DFT results

harmonic transition-state theory on rev-vdW-DF2 run on CH3CH2CHC* → CH3CHCHC* + H* on Ni/Si-terminated NiSi(111) (remark: this method missed its lab check on barriers) finished: log10 of the forward rate constant in s⁻¹ (200 °C) = 1.8, log10 of the forward rate constant in s⁻¹ (300 °C) = 3.8, log10 of the forward rate constant in s⁻¹ (400 °C) = 5.2, log10 of the backward rate constant in s⁻¹ (300 °C, per site at unit coverages) = 3.4
rev-vdW-DF2//r²SCAN+rVV10 run on bare W(110), reaction Hf(MeCp)2Me(OMe) → Hf(MeCp)2(OMe)* + Me* (Hf(MeCp)2Me(OMe) = methoxo(methyl)bis(methylcyclopentadienyl)hafnium) at a full inhibitor layer of ethanol (bound by EtOH → C2H5O* + ½ H2; 6.7 per nm²), less one molecule per cell,, 1.48 nm² cell (remark: not checked against measurements; a product has no bond to the surface, and might desorb; the reference layer relaxed to a lower form) finished: reaction energy (from the separated reactants to the adsorbed products) = 0.39 eV
RPBE on r²SCAN geometries run on Nb4N3 (I4/mmm), Ru migration by the vacancy mechanism, on Nb's site, paired with a vacancy of Nb, rich limits set by the pure elements or spontaneous vacancies, ignoring other compounds (remark: the same calculation in r2SCAN missed its lab check; diffusion in real samples may be far faster) finished: activation energy of diffusion with equilibrium vacancies (Nb-rich) = 4.30 eV, activation energy of diffusion with equilibrium vacancies (N-rich) = 2.93 eV
HSE06 hybrid DFT run on bromellite (BeO), C on the Be site (CBe), charge +2 finished: on-site force constant of C (softest direction) = 41.9 eV/Å², on-site force constant of C (intermediate direction) = 43.0 eV/Å², on-site force constant of C (stiffest direction) = 43.0 eV/Å²
HSE06 on r²SCAN+rVV10 geometries run on a free-standing (100) film of 6 cation layers cut from polar orthorhombic (Pca21) ZrO2, polar axis c, with 2 H2O taken up on each face per 26 Å² cell (remark: not checked against measurements; sensitive to the arrangement of H; the k-mesh can miss a band edge) finished: ionisation energy (mean of both faces) = 7.14 eV, electron affinity (mean of both faces) = 1.45 eV, calculated band gap (counting any surface states) = 5.7 eV
HSE06 hybrid DFT run on GaP, P vacancy defect (VP), charge 0, spin 1/2, about Cs symmetry, nucleus: P with 4 Ga at 2.35 to 2.39 Å, 4.54 Å from the atom with the most spin, mean of 2 alike (remark: this charge is never the stable one; the isotropic part lacks core polarization) finished: isotropic ³¹P hyperfine coupling a = 61.1 MHz, axial ³¹P hyperfine coupling b (A∥ = a + 2b) = 9.05 MHz
HSE06 ΔSCF on r²SCAN geometries run on amorphous form of InGaZnO4, O atom (neighbours Ga at 1.85 Å (which has 4 O), Ga at 1.89 Å (4 O), Zn at 1.93 Å (4 O); 3.27 Å from the defect) at an O vacancy (charge +2; the missing O was bonded to 2 In and 1 Zn; nearest metals In at 2.2 Å, Ga at 2.4 Å, Zn at 2.7 Å, Ga at 3.0 Å and In at 3.0 Å) (remark: not checked against measurements; a learned potential made the glass; without the cell's charged background, about 0.2 eV higher per unit of positive charge) finished: core-level O 1s binding-energy shift (relative to its element's mean in the defect-free film) = 0.14 eV
PBE0-D3(BJ)//ωB97X-D3(BJ) run on gaseous MoO(Me-amd)⁻, triplet, anion of: (N,N'-dimethylacetamidinato)oxomolybdenum (remark: a ground state's spin is unsure) finished: electronic energy of the quintet relative to the triplet = 0.12 eV
r2SCAN meta-GGA run on monoclinic HfO2, Ir on the Hf site (IrHf), net spin 0 μB at charge -5 and 1 μB at charge -6, in a metastable form at charge -5 (remark: the same atoms are lower as another defect; an unsure charge correction; one charge would lose its carrier to a band; the host also self-traps holes; from an extrapolated curve; such barriers missed their lab check, and real ones can be far lower) finished: Marcus capture barrier (hole capture at charge -6) = 2.21 eV
RPBE//rev-vdW-DF2 run on Si-terminated TiSi(210) slab with CH3CH2CH2CH adsorbed (bulk axes b < c < a) (remark: the same calculation in rev-vdW-DF2 missed its lab check) finished: formation energy (against CH4(g) and H2(g)) = 3.51 eV
PBE0-D3(BJ) run on gas-phase reaction Ag(OMe) → Ag + OMe (remark: not checked against measurements) finished: bond dissociation enthalpy at 298 K = 150.8 kJ/mol, reaction entropy at 298 K and 1 bar = 112 J/(mol K)
r²SCAN+rVV10 on rescaled rev-vdW-DF2 geometries run on C in place of one Mo atom 4.0 Å below the stepped Mo(321) surface, C relaxes off the site (remark: the same calculation in rev-vdW-DF2 missed its lab check on pure metals) finished: substitution energy (C taken from gaseous CH4 minus 2 H2, Mo returned to solid Mo) = 4.14 eV